[HSE06] Sc4SeS3 (Cmmm), neutral selenium vacancy, 32-atom host supercell: mean density of states in a window of roughly ±0.4 eV centred on E_F = 0.395 states/eV per atom
[vdW-DF2] HgZnSSe (Pm), (010) surface, 14.1 Å film: ionization potential = 5.8 eV
[r2SCAN+D3(BJ)-ATM] Hf2Sn3S10 (P-3m1), neutral S vacancy (site 5 of 5), 45-atom cell, from the pure elements: defect formation energy = 1.9 eV
[PET-MAD-S 1.6 (machine-learned potential)] YPo (Fm-3m), neutral Y vacancy, 32-atom cell, Y-rich: defect formation energy = -0.6 eV